DFT results

bare C54-TiSi2(001), reaction Hf(NEtMe)4 → C12H31HfN4* + H* (by C-H scission, with further changes of bonds; Hf(NEtMe)4 = tetrakis(ethylmethylamido)hafnium), 1.57 nm² cell, gas at 10 Pa
functional: transition-state theory on optB88-vdW//r²SCAN+rVV10
remark: r2SCAN+rVV10 missed its lab check on sticking probabilities; includes a rearrangement of the surface; other bonds change too; the slab has a lower form
Arrhenius activation energy referenced to the adsorbed state at 250 °C: 1.01 eV
log10 of the first-order rate constant for reaction of the adsorbed species, in s⁻¹, at 250 °C: 1.9

iridium (space group Fm3̄m), pair of substitutional titanium (replacing iridium) and interstitial nitrogen atoms, cell with 108 lattice sites, defect–defect distance 3.22 Å, 2 bridging host atoms, N 4-fold coordinated to Ir
functional: RPBE on rescaled r²SCAN geometries
remark: not checked against measurements
binding energy of the complex (positive if association is favoured): -0.004 eV